The (010) surface of Ag₂CrGaF₈ [Cmmm, no. 65] (7.6 Å slab) was studied in DFT (LDA) (remark: doubtful: it includes the strain energy of another functional's geometry), where its surface energy equals 0.17 J/m^2.
The (010) surface of PbS [P21/m] (4.0 Å film) was studied in DFT (r2SCAN) (remark: doubtful), where its surface energy equals 0.25 J/m^2.
Within PET-MAD-S 1.6 (machine-learned potential), the (110) surface of Ta₈Mo [I4/mmm, no. 139] (13.9 Å slab) is found to have a surface energy of 2.55 J/m^2.
The (311) surface of L12 Pu₃Ga (4.0 Å slab) was studied in DFT (PBEsol) (remark: not the ground state), where its surface energy equals 1.46 J/m^2.
Within HSE03, the (10-10) surface of Pd6Cu2Ge [P-62m] (12.5 Å film) (remark: doubtful: it includes the strain energy of another functional's geometry) is found to have a surface energy of 1.25 J/m^2.
Within r2SCAN+SOC, the (100) surface of NbWMo₄ [Cmm2, no. 35] (6.3 Å slab) (remark: doubtful: it includes the strain energy of another functional's geometry) is found to have a surface energy of 3.51 J/m^2.
The (010) surface of Cd2ZnS2Te [Cm] (6.2 Å film) was studied in DFT (PBEsol), where its surface energy equals 0.36 J/m^2.
The (100) surface of Sr4Sb2O [I4mm] (9.9 Å film) was studied in AM05 (remark: doubtful: it includes the strain energy of another functional's geometry), where its surface energy equals 0.74 J/m^2.